Calculated properties

When FeAl (Pm-3m) (in shear on (112) along [-1-11], other stresses relaxed) is calculated with r2SCAN (remark: not checked against measurements; a lower, probably false magnetic state was set aside; run without spin, though a magnetic state lies lower at the highest stress; approximate; only a few wavevectors were tested), the ideal strength (true stress, limited by phonon instability) is 6.63 GPa and the γ_eng at first instability is 7.9 %.
We ran r2SCAN on CdTe (cadmium telluride) (F-43m) ((110) biaxial tension, equal in-plane strains, zero out-of-plane normal stress) (remark: not checked against measurements; approximate; only a few wavevectors were tested) and found that its ideal strength (true stress, limited by phonon instability) is 6.01 GPa and its biaxial ε_eng at instability onset is 11.8 %.
We ran PBEsol on Co (P63/mmc) (in uniaxial strain normal to (10-10), lateral lattice held) (remark: not checked against measurements; approximate; only a few wavevectors were tested) and found that its critical true stress σc (elastic instability occurs first) is 31.2 GPa and its critical engineering tensile strain εc for the first lattice instability is 12.4 %.
We ran PBEsol on Ni (Fm-3m) (in shear on (001) along [110], other stresses relaxed) (remark: not checked against measurements; approximate; only a few wavevectors were tested) and found that its critical true stress σc (elastic instability occurs first) is 16.5 GPa and its γ_eng at first instability is 14.1 %.